Simulation summary

Crystal  System  Functional  Remark  Result
N in place of one Co atom in the top plane of the ferromagnetic Co(0001) surface  N relaxes off the site  rev-vdW-DF2  metastable, as the impurity lies lower away from the site  height h of N above the top atoms of the bare surface 0.10 angstrom; N displacement from the ideal lattice site 1.05 angstrom; d_min(N–Co) 1.79 angstrom; N Bader charge -0.95 e; change in the slab's magnetic moment -2.1 μB; max. host atom displacement 0.41 angstrom
N in place of one Cu atom in the top plane of the Cu(110) surface  N relaxes off the site  rev-vdW-DF2  -  height h of N above the top atoms of the bare surface -0.73 angstrom; N displacement from the ideal lattice site 1.27 angstrom; d_min(N–Cu) 1.88 angstrom; N Bader charge -1.00 e; max. host atom displacement 0.21 angstrom
N in place of one Al atom in the top plane of the Al/Ru-terminated RuAl(110) surface  N relaxes off the site  rev-vdW-DF2  metastable, as the impurity lies lower away from the site  height h of N above the top atoms of the bare surface -0.05 angstrom; N displacement from the ideal lattice site 1.30 angstrom; d_min(N–Ru) 1.92 angstrom; d_min(N–Al) 1.99 angstrom; N Bader charge -1.17 e; max. host atom displacement 0.32 angstrom
one N-for-Si substitution 0.5 Å deep in tetragonal WSi2(112) with Si termination  N relaxes off the site  rev-vdW-DF2  -  height h of N above the top atoms of the bare surface 0.43 angstrom; N displacement from the ideal lattice site 1.83 angstrom; d_min(N–Si) 1.73 angstrom; d_min(N–W) 1.89 angstrom; N Bader charge -1.45 e; max. host atom displacement 0.45 angstrom
N in place of one Mo atom 5.2 Å below the Mo(111) surface  N relaxes off the site  rev-vdW-DF2  -  height h of N above the top atoms of the bare surface -4.45 angstrom; N displacement from the ideal lattice site 1.42 angstrom; d_min(N–Mo) 2.05 angstrom; N Bader charge -1.32 e; max. host atom displacement 0.31 angstrom
atomic nitrogen incorporated interstitially just below the (110)-oriented Rh surface  1.6 N atoms/nm², most stable site up to 2.15 Å deep  rev-vdW-DF2  -  height h of N above the top atoms of the bare surface -0.64 angstrom; d_min(N–Rh) 1.83 angstrom; N Bader charge -0.71 e
N substituting for one Si atom at a depth of 2.1 Å in Sc-terminated ScSi(010)  axes c < a < b  rev-vdW-DF2  run without spin, though it may be magnetic  height h of N above the top atoms of the bare surface -2.82 angstrom; N displacement from the ideal lattice site 0.74 angstrom; d_min(N–Sc) 2.06 angstrom; N Bader charge -1.73 e; max. host atom displacement 0.37 angstrom
transition state for N diffusion into Al/Sc-terminated Al3Sc(111)  1.1 N atoms/nm², between its most stable site on the surface and that up to 2.15 Å deep  rev-vdW-DF2  -  height h of N above the top atoms of the bare surface -0.66 angstrom; d_min(N–Al) 1.87 angstrom; d_min(N–Sc) 2.02 angstrom; N Bader charge -2.15 e
N in place of one Si atom in the top plane of the Si-terminated TaSi2(10-12) surface  N relaxes off the site  rev-vdW-DF2  -  height h of N above the top atoms of the bare surface 0.29 angstrom; N displacement from the ideal lattice site 1.62 angstrom; d_min(N–Ta) 1.92 angstrom; N Bader charge -1.17 e; max. host atom displacement 0.21 angstrom
N absorbed interstitially just under the Si-terminated (111) surface of TiSi2 (C54)  axes a < b < c, 1.5 N atoms/nm², most stable site 2.15 to 4.3 Å deep  rev-vdW-DF2  the clean surface is partly reconstructed  height h of N above the top atoms of the bare surface -3.27 angstrom; d_min(N–Si) 1.84 angstrom; d_min(N–Ti) 1.98 angstrom; N Bader charge -2.12 e
one N atom filling a single Co vacancy 3.0 Å beneath the Co/Si-terminated (100) facet of CoSi  N relaxes off the site  rev-vdW-DF2  -  height h of N above the top atoms of the bare surface -1.99 angstrom; N displacement from the ideal lattice site 1.23 angstrom; d_min(N–Si) 1.84 angstrom; d_min(N–Co) 2.16 angstrom; N Bader charge -1.90 e; max. host atom displacement 0.48 angstrom
N substituting for one Si atom in the outermost atomic layer of Si-terminated PtSi(011)  axes b < a < c, N relaxes off the site  rev-vdW-DF2  -  height h of N above the top atoms of the bare surface 0.49 angstrom; N displacement from the ideal lattice site 2.17 angstrom; d_min(N–Si) 1.70 angstrom; d_min(N–Pt) 2.12 angstrom; N Bader charge -1.26 e; max. host atom displacement 0.29 angstrom
one N atom filling a single Al vacancy 4.4 Å beneath the Al/Ir-terminated (110) facet of IrAl  N relaxes off the site  rev-vdW-DF2  -  height h of N above the top atoms of the bare surface -3.29 angstrom; N displacement from the ideal lattice site 1.60 angstrom; d_min(N–Al) 1.82 angstrom; d_min(N–Ir) 2.08 angstrom; N Bader charge -1.22 e; max. host atom displacement 0.41 angstrom
N substituting for one Ti atom at a depth of 3.1 Å in Si/Ti-terminated TiSi(210)  axes b < c < a, N relaxes off the site  rev-vdW-DF2  -  height h of N above the top atoms of the bare surface -2.09 angstrom; N displacement from the ideal lattice site 1.72 angstrom; d_min(N–Si) 1.82 angstrom; d_min(N–Ti) 1.94 angstrom; N Bader charge -1.68 e; max. host atom displacement 0.45 angstrom
atomic nitrogen incorporated interstitially just below the (110)-oriented W surface  1.8 N atoms/nm², most stable site up to 2.15 Å deep  rev-vdW-DF2  -  height h of N above the top atoms of the bare surface -0.80 angstrom; d_min(N–W) 1.94 angstrom; N Bader charge -1.50 e
the transition state for diffusion of N into the Ir(111) surface  1.7 N atoms/nm², between its most stable site on the surface and that up to 2.15 Å deep  rev-vdW-DF2  -  height h of N above the top atoms of the bare surface -0.17 angstrom; d_min(N–Ir) 1.89 angstrom; N Bader charge -0.84 e
N in place of one Mo atom 3.1 Å below the Si-terminated tetragonal MoSi2(112) surface  N relaxes off the site  rev-vdW-DF2  -  height h of N above the top atoms of the bare surface -2.03 angstrom; N displacement from the ideal lattice site 1.46 angstrom; d_min(N–Si) 1.78 angstrom; N Bader charge -2.34 e; max. host atom displacement 0.61 angstrom
subsurface interstitial N under the Ru(0001) surface  1.7 N atoms/nm², most stable site up to 2.15 Å deep  rev-vdW-DF2  -  height h of N above the top atoms of the bare surface -1.10 angstrom; d_min(N–Ru) 1.81 angstrom; N Bader charge -0.84 e
transition state for N diffusion into Ni/Si-terminated NiSi(111)  axes b < a < c, 1.3 N atoms/nm², between its most stable site up to 2.15 Å deep and that 2.15 to 4.3 Å deep  rev-vdW-DF2  a whole plane shifted sideways, so it may depend on the slab's size  height h of N above the top atoms of the bare surface -2.11 angstrom; d_min(N–Si) 1.77 angstrom; d_min(N–Ni) 1.92 angstrom; N Bader charge -1.96 e